Simulation summary

r2SCAN meta-GGA predicts that Sc$_2$IrO$_6$ (P4$_2$/mnm, No. 136) has a density of 5.98 g cm⁻³ and a cohesive energy (E$_{coh}$) of 6.00 eV atom⁻¹.
r2SCAN meta-GGA predicts that Na$_4$NpO$_5$ (I4/m, No. 87) has a density of 5.28 g cm⁻³, an energy above the lowest-energy combination of other phases of -59 meV per atom and a cohesive energy (E$_{coh}$) of 4.72 eV atom⁻¹.
In experiments on RbClO4 (Pnma), the density is 3.04 g/cm³ (298 K). r2SCAN meta-GGA predicts that cubic RbClO4 (F-43m) has a density of 2.78 g cm⁻³, an energy above the lowest-energy combination of other phases of 53 meV per atom and a cohesive energy (E$_{coh}$) of 2.94 eV atom⁻¹.
GGA-PBE predicts that Ag$_2$CuF$_4$ (P2$_1$/c, No. 14) has a density of 5.69 g cm⁻³, an energy above the lowest-energy combination of other phases of -16 meV per atom and a cohesive energy (E$_{coh}$) of 3.09 eV atom⁻¹.